Computed values

amorphous HfO2 with a surface fluorine density of 6.7 nm⁻², surface Hf atom (bonded to 3 O, 3 F and H, and to C and Zn of the adsorbate; 2.6 Å below the adsorbate-free surface's top heavy atom) beside intact adsorbed ZnEt2, 0.84 nm⁻² coverage by HSE06 ΔSCF on r2SCAN+rVV10 geometries (remark: its lab check passed, but had no case like this; one small patch, and a learned potential made the glass; the surface is metastable, as it has a lower form; its calibration, in a metal, may not carry over; a bond of the surface opens; less sure for a transition metal in a compound) -> Hf 4f7/2 BE (vs. E_vac of the adsorbate-free surface, one-point calibration to experiment) 22.49 eV